Computed values

Li2Fe3F8 in C2/m, wavelength: 193; hybrid DFT (HSE06); refractive index at 193 nm on HSE06's bands 1.53; birefringence at 193 nm on HSE06's bands 0.020
AgZrF₆ in P-1, wavelength: 193; hybrid DFT (HSE06); refractive index at 193 nm on HSE06's bands 1.51; birefringence at 193 nm on HSE06's bands 0.152
TbS₂ in P2₁/c, wavelength: 193; hybrid DFT (HSE06); refractive index at 193 nm on HSE06's bands 2.67; birefringence at 193 nm on HSE06's bands 0.151